Simulation summary

zinc-blende GaAs, Mn-on-Ga substitution, q = -1, S = 5/2, approximately Td symmetry
functional: DD-PBE0 on HSE06 geometries
spin population summed over all As atoms: 0.24 electrons
spin population summed over all Ga atoms: 0.22 electrons
spin population summed over all Mn atoms: 4.54 electrons